{"compound": "PrAsSe", "space_group": "P4/nmm, #129", "method": "DFT (r2SCAN)", "band centre from the Fermi level (filled shells, Se 4p) [eV]": -2.04}